Calculated properties

Crystal & Space group & Method & Result \\
\hline
C20H20N10NiO2S4 & P-1 & r2SCAN+rVV10 & 2p-projected electron count per N site in the occupied bands 3.6; normalized first moment of the occupied N 2p projected density of states about the VBM -5.42 eV; 1s-projected electron count per H site in the occupied bands 0.5; normalized first moment of the occupied H 1s projected density of states about the VBM -7.45 eV; 3p-projected electron count per S site in the occupied bands 4.3; normalized first moment of the occupied S 3p projected density of states about the VBM -2.98 eV \\
triclinic C35H30BrFN4O4 & P1 & r2SCAN+rVV10 & average atomic basin volume of carbon from Bader analysis 9.8 Å³; average atomic basin volume of hydrogen from Bader analysis 6.6 Å³; average atomic basin volume of oxygen from Bader analysis 17.3 Å³; average atomic basin volume of nitrogen from Bader analysis 12.4 Å³; average atomic basin volume of bromine from Bader analysis 35.6 Å³; average atomic basin volume of fluorine from Bader analysis 14.5 Å³ \\
tetragonal Al3Zn5La2 & P-4m2 & r2SCAN & nearest-neighbour bond length d(Zn–Al) 2.49 angstrom; shortest Zn–Zn bond length 2.53 angstrom; shortest Al–Al bond length 2.64 angstrom; nearest-neighbour bond length d(La–Al) 3.30 angstrom \\
tetragonal BiAuPd & I4mm & r2SCAN & Fermi-level DOS projected onto Pd 4d orbitals (per eV per Pd atom) 0.22; Fermi-level DOS projected onto Au 5d orbitals (per eV per Au atom) 0.074; Fermi-level DOS projected onto Bi 6s orbitals (per eV per Bi atom) 0.028; Fermi-level DOS projected onto Bi 6p orbitals (per eV per Bi atom) 0.50 \\